{"compound": "D022 VPt3", "space_group": "No. 139", "system": "Zr_Pt (site 2 of 2), 1/27 substitution", "method": "DFT-PBEsol", "mean density of states in a window of roughly ±0.4 eV centred on E_F [states/eV per atom]": 0.896, "spin polarization P close to the Fermi level [%]": 21.08, "net μ_spin per cell [μB]": 4.982, "largest local spin magnetic moment μ_spin [μB]": 0.697}
{"compound": "Zr5C2N3(110) slab", "space_group": "No. 139", "system": "4.6 Å thick layer", "method": "DFT (r2SCAN)", "average nearest-neighbor distance ⟨d_NN⟩ [Å]": 2.220, "z_max − z_min of the slab's atomic positions [Å]": 2.313, "separation of the closest pair of atoms [Å]": 2.186}
{"compound": "Zr3IrN (zirconium iridium nitride)", "space_group": "No. 63", "system": "neutral V_N, 30-atom host supercell", "method": "r²SCAN+SOC", "mean density of states in a window of roughly ±0.4 eV centred on E_F [states/eV per atom]": 0.618}
{"compound": "Sc2AlIn3Te8 (scandium aluminum indium telluride)", "space_group": "No. 12", "method": "DFT (r2SCAN)", "atomic volume [A^3/atom]": 33}
{"compound": "HfTi2Pt2NiAl3", "space_group": "No. 38", "method": "BLYP", "atomic volume [A^3/atom]": 17}
{"compound": "Sc4AsSe4", "space_group": "I4/m", "method": "MACE-MPA-0 (machine-learned potential)", "isotropic shear modulus μ (Hill approximation) [GPa]": 42.63, "isotropic Young's modulus in the Voigt–Reuss–Hill (VRH) scheme [GPa]": 101.0, "single-crystal elastic constant C11 [GPa]": 117.4, "single-crystal elastic constant C12 [GPa]": 18.17, "single-crystal elastic constant C13 [GPa]": 15.71, "single-crystal elastic constant C33 [GPa]": 148.9}
{"compound": "BiTeS2O", "space_group": "No. 129", "method": "r²SCAN+rVV10", "enthalpy of formation [eV/atom]": -0.6}
{"compound": "CoPTe", "space_group": "Pca21", "system": "(100) surface, 5.8 Å film", "method": "DFT-PBEsol", "E_vac − E_CBM [eV]": 4.6}